Simulation summary

| Formula | System | Method | Remark | Result |
|---|---|---|---|---|
| amorphous oxide with a metal composition of In:Ga:Zn = 1:4:1 | Ga atom (bonded to 4 O; 3.16 Å from the defect) at interstitial H (charge +1; as a hydroxyl; nearest metals Ga at 2.5 Å, Ga at 2.6 Å, Ga at 2.6 Å, Ga at 3.1 Å and Ga at 3.2 Å) | LAK on r²SCAN geometries | such values missed their lab check; a learned potential made the glass | quadrupole coupling C_Q of ⁷¹Ga 18.0 MHz |
| a-In-Ga-O (cation ratio In:Ga = 1:1) | Ga atom (bonded to 5 O at 1.88 to 2.27 Å), pristine structure from quench run 7 | r²SCAN with semicore states | such values missed their lab check; a learned potential made the glass | quadrupole coupling C_Q of ⁷¹Ga -18.6 MHz |
| amorphous Ga-Zn oxide (Ga:Zn = 2:1) | Ga atom (bonded to 4 O; 3.51 Å from the defect) at an O vacancy (charge 0; the missing O was bonded to 2 Ga and 1 Zn; nearest metals Ga at 1.4 Å, Ga at 1.7 Å, Zn at 2.3 Å, Ga at 3.1 Å and Ga at 3.1 Å) | r2SCAN meta-GGA | such values missed their lab check; a learned potential made the glass | quadrupole coupling C_Q of ⁷¹Ga 16.1 MHz; field-gradient asymmetry η 0.58 |
| amorphous Ga-Zn oxide (Ga:Zn = 5:1) | Ga atom (bonded to 5 O; 3.26 Å from the defect) at an O vacancy holding two H (charge 0; as two H on metals; the missing O was bonded to 3 Ga; nearest metals Ga at 1.8 Å, Ga at 2.1 Å, Ga at 2.2 Å, Ga at 3.1 Å and Zn at 3.4 Å) | r2SCAN meta-GGA | such values missed their lab check; a learned potential made the glass | quadrupole coupling C_Q of ⁷¹Ga -12.9 MHz; field-gradient asymmetry η 0.77 |